First-principles data

Within r2SCAN meta-GGA, an In atom (neighbours O at 2.06, 2.08, 2.10, 2.18 and 2.18 Å; nearest metal Ga at 3.01 Å; 3.03 Å from the defect) at interstitial H (charge +1; as a hydroxyl; nearest metals In at 2.5 Å, In at 2.6 Å, In at 2.8 Å, Ga at 2.9 Å and In at 3.0 Å) in amorphous InGaO_x (In/Ga = 2/1) (remark: such values missed their lab check, which had only other elements; a learned potential made the glass; includes a lasting rearrangement of the glass) is found to have a ¹¹⁵In quadrupole coupling C_Q (eQV_zz/h) of 337 MHz and a η (EFG) of 0.32.